Simulation summary

formula; system; method; remark; result
bare Cu(111); "reaction [C4H9S]* + Hf(NMe2)4 → NMe2* + [C4H9S]Hf(NMe2)3* (Hf(NMe2)4 = tetrakis(dimethylamido)hafnium) at a full inhibitor layer of diethyl sulfide (bound by Et2S → C4H9S* + ½ H2; 2.7 per nm²), less one molecule per cell,, 1.48 nm² cell, gas at 10 Pa"; transition-state theory on r2SCAN+rVV10; "not checked against measurements; with estimated vibrations"; "base-10 logarithm of the Arrhenius A factor for reaction from the adsorbed precursor state in s⁻¹ at 250 °C 9.9; log k (base 10, k in s⁻¹) for the surface reaction from the adsorbed state at 250 °C -5.9"
a-Al₂O₃ (7.2 OH/nm²); "reaction [C6H5O]* + MoO2Cl2 → Cl* + [C6H5O]MoO2Cl at a full inhibitor layer of phenol (bound by phenol + OH* → C6H5O* + H2O; 3.6 per nm²), less one molecule per cell,, 10 Pa gas pressure, 1.11 nm² cell"; transition-state theory on r2SCAN+rVV10; "not checked against measurements; from a constrained structure, not a true saddle; one patch of a glass that a learned potential made; the slab has a lower form; the top may be a constrained point on the way into the layer; with estimated vibrations"; "base-10 logarithm of the Arrhenius A factor for reaction from the adsorbed precursor state in s⁻¹ at 400 °C 13.2; log k (base 10, k in s⁻¹) for the surface reaction from the adsorbed state at 400 °C 5.0"
a-HfO₂ (6.7 OH/nm²); "reaction O-H* + HfCp2Me2 → O-Hf(C5H5)Me2* + CpH (HfCp2Me2 = bis(cyclopentadienyl)dimethylhafnium) at a full inhibitor layer of trimethoxy(propyl)silane (bound by Si(nPr)(OMe)3 + H* → SiC5H13O2* + CH4O; 2.5 per nm²), less one molecule per cell,, 10 Pa gas pressure, 1.19 nm² cell"; transition-state theory on r2SCAN+rVV10; "not checked against measurements; from a constrained structure, not a true saddle; one patch of a glass that a learned potential made; with estimated vibrations"; "base-10 logarithm of the Arrhenius A factor for reaction from the adsorbed precursor state in s⁻¹ at 250 °C 11.3; log k (base 10, k in s⁻¹) for the surface reaction from the adsorbed state at 250 °C -16.4"
amorphous SiO2 with 4.1 OH per nm²; "reaction O-[C4H12NSi]* + MoF6 → O-MoF5* + [C4H12NSi]F at a full inhibitor layer of bis(dimethylamino)dimethylsilane (bound by SiMe2(NMe2)2 + H* → SiC4H12N* + C2H7N; 2.1 per nm²), less one molecule per cell,, 1.45 nm² cell, gas at 10 Pa"; transition-state theory on r2SCAN+rVV10; "not checked against measurements; its electronic state is in doubt; one patch of a glass that a learned potential made; the reference layer relaxed to a lower form; the slab has a lower form; with estimated vibrations"; "base-10 logarithm of the Arrhenius A factor for reaction from the adsorbed precursor state in s⁻¹ at 400 °C 12.0; log k (base 10, k in s⁻¹) for the surface reaction from the adsorbed state at 400 °C -2.1"
clean (110) surface of molybdenum; "reaction Mo(NtBu)2(NMe2)2 → Mo(NtBu)(NMe2)2* + NtBu* (Mo(NtBu)2(NMe2)2 = bis(tert-butylimido)bis(dimethylamido)molybdenum) at a full inhibitor layer of 3-hexyne (bound by hexyne → C6H9* + ½ H2; 3.3 per nm²), less one molecule per cell,, 10 Pa gas pressure, 1.54 nm² cell"; transition-state theory on r2SCAN+rVV10; "not checked against measurements; a higher saddle may lie on the way; from a constrained structure, not a true saddle; the inhibitors move aside, over an unknown barrier; with estimated vibrations"; "base-10 logarithm of the Arrhenius A factor for reaction from the adsorbed precursor state in s⁻¹ at 250 °C 9.5; log k (base 10, k in s⁻¹) for the surface reaction from the adsorbed state at 250 °C -17.5"
bare (100) face of TiN; "reaction [C6H18NSi2]* + Ru(EtCp)2 → EtCp* + [C6H18NSi2]Ru(EtCp)* (Ru(EtCp)2 = bis(ethylcyclopentadienyl)ruthenium) at a full inhibitor layer of hexamethyldisilazane (bound by SiMe3(NHSiMe3) → Si2C6H18N* + ½ H2; 1.7 per nm²), less one molecule per cell,, 10 Pa gas pressure, 1.78 nm² cell"; transition-state theory on r2SCAN+rVV10; "not checked against measurements; from a constrained structure, not a true saddle; its electronic state is in doubt; with estimated vibrations"; "base-10 logarithm of the Arrhenius A factor for reaction from the adsorbed precursor state in s⁻¹ at 250 °C 13.5; log k (base 10, k in s⁻¹) for the surface reaction from the adsorbed state at 250 °C -21.0"
bare Ru(0001); "reaction [C6H17N2Si]* + HfCpCl3 → Cl* + [C6H17N2Si]Hf(C5H5)Cl2* (HfCpCl3 = trichloro(cyclopentadienyl)hafnium) at a full inhibitor layer of bis(dimethylamino)dimethylsilane (bound by SiMe2(NMe2)2 → SiC6H17N2* + ½ H2; 1.9 per nm²), 1.57 nm² cell, gas at 10 Pa"; transition-state theory on r2SCAN+rVV10; "not checked against measurements; from a constrained structure, not a true saddle; with estimated vibrations"; "base-10 logarithm of the Arrhenius A factor for reaction from the adsorbed precursor state in s⁻¹ at 250 °C 12.0; log k (base 10, k in s⁻¹) for the surface reaction from the adsorbed state at 250 °C 1.7"
a-TiO₂ (4.1 OH/nm²); "reaction Ru(tmm)(CO)3 → Ru(tmm)(CO)2* + CO (Ru(tmm)(CO)3 = tricarbonyl(trimethylenemethane)ruthenium) at a full inhibitor layer of pyridine (bound by pyridine + H* → C5H6N*; 1.4 per nm²), less one molecule per cell,, 10 Pa gas pressure, 1.46 nm² cell"; transition-state theory on r2SCAN+rVV10; "not checked against measurements; an unconfirmed saddle; one patch of a glass that a learned potential made; with estimated vibrations"; "base-10 logarithm of the Arrhenius A factor for reaction from the adsorbed precursor state in s⁻¹ at 250 °C 12.7; log k (base 10, k in s⁻¹) for the surface reaction from the adsorbed state at 250 °C -3.9"